DFT results

Task: estimate the r2SCAN result for Mo₂Zn₉Ga₃ in P-3m1, no. 164.
Answer: bulk modulus 114 GPa